Calculated properties

According to DFT (PBEsol), intermetallic Mn2CoIn (F-43m) (remark: not the ground state; doubtful: two programs disagree under PBEsol) has an extinction coefficient at 589 nm of 3.324.
At the DFT (PBEsol) level, manganese iron cobalt germanide (MnFeCo2Ge2) (Pmc21) (1 + 1 superlattice) (remark: doubtful: two programs disagree under PBEsol) shows an extinction coefficient at 589 nm of 3.494.
According to DFT (PBEsol), nickel silicide (Ni4Si) (Cmmm) (remark: doubtful: two programs disagree under PBEsol) has an extinction coefficient at 589 nm of 3.385.
According to DFT (PBEsol), ordered Cr4In0.5Ga0.5 (P4/n) (2 + 2 superlattice) (remark: doubtful: two programs disagree under PBEsol) has an extinction coefficient at 589 nm of 4.292.
According to TM, intermetallic PtMg3 (Pm-3m) (remark: doubtful) has an extinction coefficient at 589 nm of 4.032.
According to DFT (PBEsol), TiAuGeSi (P4/nmm) (remark: doubtful: two programs disagree under PBEsol) has an extinction coefficient at 589 nm of 4.053.
At the DFT (PBEsol) level, iridium cobalt silicide (IrCoSi) (P4/nmm) (remark: doubtful: two programs disagree under PBEsol) shows an extinction coefficient at 589 nm of 2.630.
According to DFT (PBEsol), intermetallic W6SnPb (Pm-3) (1 + 1 superlattice) (remark: doubtful: two programs disagree under PBEsol) has an extinction coefficient at 589 nm of 3.127.
According to DFT (PBEsol), WCo4Cu (F-43m) (remark: doubtful: two programs disagree under PBEsol) has an extinction coefficient at 589 nm of 4.424 and an extinction coefficient at 193 nm of 2.338.